Simulation summary

Formula, Symmetry, Functional, Formation energy per atom [eV/atom]
WTiSi4, C2/m, DFT-LDA, -0.5